Computed values

SiCl4 + SiH4 → SiH3SiCl3 + HCl silylation transition state in the gas phase, reaction path with spin multiplicity 1 | ωB97X-D3(BJ) | magnitude of ν_imag: 982 cm^-1 | additional inter-reactant Si–H bond distance: 1.68 Å | Mayer bond order for the additional inter-reactant Si-H bond: 0.31 | additional inter-reactant Cl–Si bond distance: 3.40 Å | Mayer bond order for the additional inter-reactant Cl-Si bond: 0.12 | Hirshfeld partial charge summed over the first reactant's atoms: -0.18 e